DFT results

* K5AuBi2 (R-3m), point defect Cs_K (next to 6 Bi and 8 K), 1 out of 20: SG4 ΔE_sub 0.0 eV
* La2Zr2GeO9 (C2/m), point defect F_O (site 7 of 7), 1 out of 18: HSE06 (remark: doubtful: it includes the strain energy of another functional's geometry) ΔE_sub 1.3 eV